Simulation summary

When the reaction [C6H6N]* + MoO2Cl2 → Cl* + [C6H6N]MoO2Cl at a full inhibitor layer of aniline (bound by aniline + OH* → C6H6N* + H2O; 4.5 per nm²) on amorphous Al2O3 with 7.2 OH per 100 Å² of surface (surface cell area 1.11 nm², p = 10 Pa) is calculated with transition-state theory on r2SCAN+rVV10 (remark: not checked against measurements; from a constrained structure, not a true saddle; one patch of a glass that a learned potential made; the constraint may raise the top; the slab has a lower form; with estimated vibrations), the Arrhenius activation energy of the reaction from the adsorbed state (400 °C) is 1.35 eV, the log10 of the prefactor of the reaction from the adsorbed state in s⁻¹ (400 °C) is 12.4, the log10 of the rate constant of the reaction from the adsorbed state in s⁻¹ (400 °C) is 2.3 and the log10 of the reaction probability per collision (400 °C) is -13.0.
We ran transition-state theory on r2SCAN+rVV10 on the etch step (*N)SiF3 + HCl(g) → *NH + SiClF3(g) (HCl breaking the last Si-N back bond; once the site has reacted with 2 HF) on NH2/NH-terminated a-Si3N4 (4.3 NH2 nm⁻², 4.3 NH nm⁻²) (Si site with initial Si-F bond lengths of 1.58, 1.58 and 1.58 Å and Si-N of 1.67 Å, cleavage of the 1.67 Å bond, 1.16 nm² surface cell) (remark: this method missed its lab check on barriers; its edge-sharing tetrahedra may be unusually reactive; one patch of a glass that a learned potential made; one site of one small amorphous model; the surface is metastable, as it has a lower form) and found that its log10 of the rate of crossing the barrier in s⁻¹ (from the gas at 1 Torr, per free site, 25 °C) is -5.8, its log10 of the rate of crossing the barrier in s⁻¹ (from the gas at 1 Torr, per free site, 250 °C) is -2.5, its log10 of the rate of crossing the barrier in s⁻¹ (from the gas at 1 Torr, per free site, 600 °C) is -0.7, its log10 of the rate constant of crossing the barrier in s⁻¹ (from the adsorbed state, 25 °C) is -0.8, its log10 of the rate constant of crossing the barrier in s⁻¹ (from the adsorbed state, 250 °C) is 4.2 and its log10 of the rate constant of crossing the barrier in s⁻¹ (from the adsorbed state, 600 °C) is 6.8.
We ran ωB97M-V//ωB97X-D3(BJ) on the gas-phase dissociative electron attachment e⁻ + SnCl3(NHMe) → SnCl2(NHMe) + Cl⁻ (remark: not checked against measurements) and found that its thermochemical threshold energy at 0 K is -0.03 eV.
We ran r²SCAN on a Zn atom (with a share of the trapped electrons; neighbours O at 2.02, 2.04 and 2.08 Å; nearest metal In at 2.63 Å; 2.39 Å from the defect) at interstitial H (charge -1; as a hydroxyl; nearest metals Ga at 2.2 Å, Zn at 2.4 Å, Ga at 2.4 Å, In at 2.9 Å and Ga at 3.0 Å) in amorphous InGaZnO4 (remark: not checked against measurements; a learned potential made the glass; metals trap two of the electrons, and in HSE06 such forms are almost never as stable as charge +1; includes a lasting rearrangement of the glass; without the cell's charged background, about 0.2 eV higher per unit of positive charge; with the core hole its sign may differ) and found that its initial-state Zn 1s binding-energy shift (relative to its element's mean in the defect-free film) is 0.94 eV and its initial-state Zn 1s binding-energy shift (relative to the same atom without the defect) is 0.90 eV.
We ran HSE06 on r2SCAN+rVV10 geometries on Ge-doped tetragonal ZrO2 (P42/nmc) with 6.25% of the cation sites substituted (coherent with the (111) plane of the polar phase at -1% biaxial strain, in its own most stable orientation, one SQS supercell (Zr30Ge2O64)) (remark: the same calculation in r2SCAN+rVV10 missed its lab check) and found that its energy relative to the polar Pca21 film is -20.5 meV per formula unit.
We ran r²SCAN on the nearest metal to an H on metal at an O vacancy holding one H (charge +1) in amorphous In-Zn oxide (In:Zn = 1:5) (remark: such values missed their lab check; a learned potential made the glass; some sites include a lasting rearrangement of the glass) and found that its size of the quadrupole coupling C_Q of ⁶⁷Zn (mean over 5 sites where that is Zn) is 15.2 MHz, its size of the quadrupole coupling C_Q of ⁶⁷Zn (lowest of 5 sites where that is Zn) is 10.6 MHz, its size of the quadrupole coupling C_Q of ⁶⁷Zn (highest of 5 sites where that is Zn) is 18.7 MHz and its scatter (1σ) of the size of the quadrupole coupling C_Q of ⁶⁷Zn (over 5 sites where that is Zn) is 3.2 MHz.
When a C atom (in C5H7O2; bonded to O and 2 C, and to Ru of the surface) of the adsorbed product of the step Cu(acac)2 → Cu(acac)* + acac* on Ru(0001) (clean surface) (adsorbed at an areal density of 0.99/nm²) is calculated with PBEsol ΔSCF on r2SCAN+rVV10 geometries (remark: not checked against measurements; the product may have lower forms), the core-level C 1s binding-energy shift (relative to C bonded to 4 H in gaseous CH4, after adding the adsorbate-free surface's work function) is 0.38 eV.
We ran PBE0-D3(BJ)//ωB97X-D3(BJ) on the gas-phase dissociative electron attachment e⁻ + Si(OH)3(OEt) → Si(OH)2(OEt)⁻ + OH (remark: not checked against measurements) and found that its thermochemical threshold energy at 0 K is 4.37 eV.
When gaseous P2H4 (name: diphosphane) is calculated with B2GP-PLYP-D3(BJ)//ωB97X-D3(BJ) (remark: not checked against measurements), the adiabatic ionization energy is 8.66 eV.
When interstitial H in amorphous In-Ga-Zn-O with an In:Ga:Zn atomic ratio of 2:1:3 (sample #3, 162 atoms) is calculated with HSE06 (relaxed in HSE06) (remark: a learned potential made the glass; not checked against measurements; the RPA puts such levels lower in energy), the transition level below conduction band (+1/-1, between each charge's most stable site, counting only the hydride at -1) is -0.82 eV and the transition level below conduction band (+1/-1, between each charge's most stable site) is -0.61 eV.
When a chromium substitutional on titanium (Cr_{Ti}) in anatase titanium(IV) oxide (#141) (most stable configuration of each charge state) is calculated with HSE (remark: an unsure charge correction; the supercell may bias an open shell's anisotropy; not checked against measurements), the change in formation energy at a hydrostatic volume change of +1.5% (charge +1, Fermi level at the valence band top) is 10 meV, the change in formation energy at +2% biaxial strain in the (001) plane (charge +1, Fermi level at the valence band top) is 41 meV and the change in formation energy at +1% strain under uniaxial stress along [100] in the most favourable orientation (charge +1, Fermi level at the valence band top) is -7 meV.
When Al(N(CH3)2)2(EtCp) adsorbed on Al/Co-terminated CoAl(110) is calculated with detailed balance with unit sticking on r2SCAN+rVV10//rev-vdW-DF2 (remark: the same calculation in rev-vdW-DF2 missed its lab check on binding energies; the slab's lower magnetic state isn't used), the log10 of the desorption rate constant in s⁻¹ (200 °C) is -19.9, the log10 of the desorption rate constant in s⁻¹ (300 °C) is -12.6 and the log10 of the desorption rate constant in s⁻¹ (400 °C) is -7.6.